[r2SCAN+rVV10] AgLa4SSe2 (P2/m, monoclinic): stiffness coefficient c11 = 105 GPa, stiffness coefficient c12 = 46.0 GPa, stiffness coefficient c13 = 56.8 GPa, stiffness coefficient c22 = 107 GPa, stiffness coefficient c23 = 60.4 GPa, stiffness coefficient c33 = 91.8 GPa
[r2SCAN+rVV10] Al5Po3Sb3 (Pmm2, orthorhombic): a-axis hole effective mass = 0.17 mₑ, hole effective mass along [001] = 0.99 mₑ
[r2SCAN+rVV10] RbLi2BiI6 (R-3): valence-band separation Ev1 − Ev2 = 0.03 eV
[r2SCAN] FeGa (R-3m, rhombohedral): d ln M/d ln V = 0.58, bulk modulus = 132 GPa